First-principles data

DFT (PBEsol) predicts that Mg2GeSiO6 in R3, No. 146 has a volume of 9.3 Å³/atom. DFT (PBE) predicts that Cu2CaO2 in I41/amd has a calculated smallest direct gap of 1.545 eV. MS2 predicts that a sheet of InSe (+0.75% biaxial strain in its plane) has a mean electron effective mass of 0.20 m_e. DFT (PBEsol) predicts that thallium telluride (Tl2Te5) in I4/m, No. 87 has a density of 7.399 g/cm³, a mean distance to the nearest neighbour of 2.924 Å, a lattice constant a of 7.965 Å, a lattice constant c of 7.406 Å and a mean distance from the Tl site to its 4 nearest neighbours of 2.908 Å.